Computed values

At the r2SCAN level, the (110) surface plane of Th3P4-type Ce3S4 (terminated by Ce over S) shows a work function of 2.49 eV. At the r2SCAN level, the (010) surface plane of orthorhombic Bi2CuSnS5 in Cmc21 (terminated by SnS2 over Bi) shows a work function of 5.25 eV. At the r2SCAN level, the (10-10) surface plane of hexagonal MgRh6As4 in P-6m2 (terminated by Mg over 2 Rh) shows a work function of 3.93 eV. According to r2SCAN, the (101) surface plane of tetragonal Ba4Mo3O10 in I4/mmm (terminated by O over Ba, O, Ba and O) has a work function of 2.08 eV. At the r2SCAN level, the (100) surface plane of tetragonal Ag3SbO4 in P4122 (terminated by Ag over Ag and Sb) shows a work function of 5.62 eV. At the r2SCAN level, the (010) surface plane of monoclinic Sr2MnReO6 in P21/c (terminated by O over O) shows a work function of 4.02 eV. At the r2SCAN level, the (0001) surface plane of rhombohedral Zr2InN in R-3m (terminated by Zr over N) shows a work function of 4.46 eV. According to r2SCAN, the (100) surface plane of cubic double perovskite Ba2CaOsO6 (terminated by O over 2 Ba) has a work function of 3.17 eV.